{"compound": "Au/Ag(111) (single adatom, B step, triangular microfacet)", "method": "transition-state theory on RPBE with r²SCAN+rVV10's prefactor", "remark": "the same calculation in r2SCAN+rVV10 missed its lab check on barriers", "terrace site-to-site jump frequency per path at 25 °C [s⁻¹]": 5.6e+10}
{"compound": "gaseous Ir(thd)(CO)", "system": "name: carbonyl(2,2,6,6-tetramethyl-3,5-heptanedionato)iridium", "method": "binary-encounter-Bethe (BEB) theory on G0W0 levels//ωB97X-D3(BJ)", "remark": "not checked against measurements", "total electron-impact ionization cross section at the peak [Å²]": 43.8, "E(σ_max) for electron-impact ionization [eV]": 76}
{"compound": "Si-O bond breaking by H3PO4(aq) in SiO2 modeled as a SiF3-OSiH3 cluster", "system": "3 added explicit waters, c(etchant) = 1 mol/L, along the associative path", "method": "ωB97M-V/C-PCM//B3LYP-D4", "remark": "this method missed its lab check", "G_rel of the 1st intermediate (adduct, T = 25 °C, referenced to separated reactants) [kJ mol⁻¹]": 13.0}
{"compound": "GaSb (F-43m) with Si replacing 1.56% of the Sb atoms (2.7×10²⁰ cm⁻³)", "system": "ordered neutral dopants, undoped-host lattice (r2SCAN+rVV10), site sym. -43m", "method": "r2SCAN", "remark": "not checked against measurements", "mean bond distance between the silicon atom and its first neighbours [Å]": 2.420, "displacement of the Si atom from its ideal lattice site [Å]": 0.00, "average bond length of the replaced host atom before doping [Å]": 2.643}